Within PBEsol, trigonal TiW$_{3}$CN$_{3}$ in #156 is found to have a density of states within about 0.2 eV of the Fermi energy of 0.432 states/eV per atom.
Within PBEsol, tetragonal HgSnSTe in #123 (keeping the PbSnSTe lattice) is found to have a density of states within about 0.2 eV of the Fermi energy of 0.311 states/eV per atom and a ⟨v$_{F}$⟩ of 7.186 10⁵ m/s.
monoclinic ZrTiGeSi$_{3}$ in #5 (+1.2% axial strain in the [001] direction) was studied in revTPSS, where its density of states within about 0.2 eV of the Fermi energy equals 0.363 states/eV per atom.
orthorhombic CaLaIrZn in #38 (-0.75% axial strain in the [001] direction) was studied in TM, where its density of states within about 0.2 eV of the Fermi energy equals 0.671 states/eV per atom and its ⟨v$_{F}$⟩ equals 3.559 10⁵ m/s.
Within PBEsol, tetragonal NpPd$_{2}$Ge$_{2}$ in #139 is found to have a density of states within about 0.2 eV of the Fermi energy of 1.862 states/eV per atom, a degree of spin polarisation around E$_{F}$ of 59.92 % and a largest local magnetic moment (spin contribution) of 3.589 μ_B.
Within PBEsol, tetragonal NdZnIn$_{3}$ in #107 is found to have a density of states within about 0.2 eV of the Fermi energy of 1.470 states/eV per atom, a degree of spin polarisation around E$_{F}$ of 81.61 % and a largest local magnetic moment (spin contribution) of 3.235 μ_B.
hexagonal SrMg$_{5}$ in #191 was studied in BLYP, where its density of states within about 0.2 eV of the Fermi energy equals 0.561 states/eV per atom.
La5PSb4 in I4/mmm (+1.2% biaxial strain in the (001) plane) was studied in PBEsol, where its density of states within about 0.2 eV of the Fermi energy equals 0.131 states/eV per atom, its strain-induced change in total energy equals 4.303 meV atom⁻¹ and its mean biaxial stress (tension positive) equals 1.765 GPa.